DFT results

HSE06+D3(BJ) gives VP₂S₆ (space group R3, #146) a magnetic moment of 0.11 μB/atom.

r²SCAN+SOC gives rock-salt neptunium monotelluride a magnetic moment of 2.10 μB/atom.

HSE06 hybrid DFT gives W₃VO₈ (space group Immm, #71) a magnetic moment of 0.08 μB/atom.

r2SCAN meta-GGA gives the (110) facet of Au₄Mn₃ (space group I4/mmm, #139) (d_slab = 9.3 Å) (remark: not the ground state) a magnetic moment of 1.92 μB/atom.

HISS gives the (010) facet of ZrMnSrN₃ (space group P2₁/m, #11) (d_slab = 9.9 Å) a magnetic moment of 0.39 μB/atom.

HSE06 hybrid DFT gives a (001)-oriented film of Sn₂Pd₈Pt (about 12 Å thick, orientation given in the ordered crystal's axes, with nickel in place of the outermost palladium) a magnetic moment of 0.30 μB/atom.

DFT (PBEsol) predicts that Co4Cu3PtNi6 (space group P1) has a magnetic moment of 0.74 μB/atom.

HISS gives the (100) facet of Al₂PdFe₂B₂ (space group Cmmm, #65) (d_slab = 7.2 Å) a magnetic moment of 0.67 μB/atom.

HSE06 hybrid DFT predicts that Cr4AlTe8 (space group F-43m) has a magnetic moment of 0.86 μB/atom.

DFT (PBEsol) gives Sn₂Pr (space group Cmmm, #65) a magnetic moment of 0.74 μB/atom.

DFT-LDA gives the (001) facet of AlCoRu (space group Cmcm, #63) (d_slab = 10.6 Å) a magnetic moment of 0.59 μB/atom.

BEEF-vdW gives the (110) facet of PdCo₂Sc₃ (space group P4/mmm, #123) (d_slab = 6.7 Å) a magnetic moment of 0.07 μB/atom.